Computed values

orthorhombic Pt₃Ni₂Pd₄ (Fmm2) by HISS (remark: doubtful) -> ΔE_mix vs. I4/mmm Pd₄Ni₅ and I4/mmm Pd₄Pt₅ -119.2 meV atom⁻¹
La5Zn2Te (I4/mcm) by DFT-r2SCAN -> unit-cell edge length a 8.724 Å, unit cell dimension c 12.92 Å
monoclinic AlGa₂BAs₄ (010) (Cm), film thickness 3.8 Å by DFT-PBEsol -> conduction band minimum below the vacuum level 3.9 eV
monoclinic ordered W₀.₆Mo₀.₄S₁.₂Se₀.₈ (Cm), two-dimensional crystal, 1L by r²SCAN+D3(BJ) -> heat of formation -0.8 eV per atom
monoclinic AuCaSrN (P2₁/m), lead replacing calcium (Pb_Ca), 1 out of 8 by MACE-MPA-0 (machine-learned potential) -> energy of substitution 1.6 eV
trigonal Ga₆P₅As (101̄0) (P31m), film thickness 17.4 Å by DFT-r2SCAN -> ionization potential 5.4 eV
hexagonal AlInSc (P6̄m2), neutral antisite indium on the scandium sublattice (In_Sc), 36 atoms per supercell, pure elements as reference by optB88-vdW (remark: doubtful: it includes the strain energy of another functional's geometry) -> ΔE_f 2.0 eV
rhombohedral Al₄CuNi₂ (112̄0) (R3m), film thickness 6.9 Å by r²SCAN+rVV10 -> surface energy σ 1.7 J/m²
NaCl-type RuH (110), film thickness 11.2 Å by DFT-HSE06 -> workfunction 4.3 eV
orthorhombic ordered Sr₁.₅Ca₀.₅RhAgN (Fmmm) by DFT-HSE06 -> density of states N(E) averaged over approximately E_F ± 0.4 eV 0.339 states/eV per atom, Hill shear modulus 36.11 GPa, Hill Young's modulus E_H 92.11 GPa, ΔE_mix vs. P4/mmm Ca₂RhAgN and P4/mmm Sr₂RhAgN 10.75 meV atom⁻¹, ν (Hill average) 0.275, polycrystalline longitudinal sound velocity 4.493 km/s
BaNiGa2 (P21/m) by HISS -> theoretical E_gap 0.0 eV
Ti5CrN6 (C2/m), W substituting for Ti (site 3 of 3), 1 in 15 by DFT-PBEsol (remark: not the ground state) -> unit-cell edge length a 5.129 Å, unit-cell edge length b 8.884 Å, unit cell dimension c 5.134 Å, mean distance between the dopant and its 6 nearest neighbours 2.127 Å, relative change in volume per atom 0.419 %